DFT results

| compound | space group | theory | excess enthalpy over a mechanical mixture of P4/mmm ScTiCu$_4$In$_2$ and P4/mmm ScTiCu$_4$Ga$_2$ [meV atom⁻¹] |
|---|---|---|---|
| ScTiCu$_4$InGa | P4/mmm | PET-OMat-S (machine-learned potential) | 19.58 |